HfN(10-10) in No. 194, 13.5 Å thick film; r²SCAN; surface formation energy 2.21 J m⁻²
orthorhombic In2O12W3(100), 13.5 Å thick film; optB86b-vdW (remark: doubtful: it includes the strain energy of another functional's geometry); surface formation energy 0.43 J m⁻²
Ge4Ni2Zr3(010) in No. 12, 8.0 Å thick film; PET-OMat-S (machine-learned potential); surface formation energy 1.45 J m⁻²
As2In3Sb(110) in No. 36, 4.3 Å thick film; LDA (remark: doubtful: it includes the strain energy of another functional's geometry); surface formation energy 0.50 J m⁻²
Ni5Ta2(010) in No. 72, 10.9 Å thick film; r²SCAN; surface formation energy 2.57 J m⁻²
CoPt2Cu4 in Immm, (100) surface, 5.3 Å film; MACE-MPA-0 (machine-learned potential); surface formation energy 1.67 J m⁻²
Co3In2O8(110) in No. 12, 9.9 Å thick film; GGA-PBEsol; surface formation energy 1.36 J m⁻²
InMgSc3(001) in No. 63, 9.3 Å thick film; vdW-DF3-opt1 (remark: doubtful: it includes the strain energy of another functional's geometry); surface formation energy 1.25 J m⁻²